Calculated properties

LaPd<sub>2</sub>Sn<sub>2</sub>(0 1 0) slab (C2/m), d<sub>slab</sub> = 10.2 Å | PET-OMat-S (machine-learned potential) | γ<sub>surf</sub> 1.0 J m-2
Co<sub>5</sub>Pt<sub>6</sub>Ni(0 0 1) slab (Immm), d<sub>slab</sub> = 16.9 Å | r2SCAN (remark: doubtful: it includes the strain energy of another functional's geometry) | γ<sub>surf</sub> 2.1 J m-2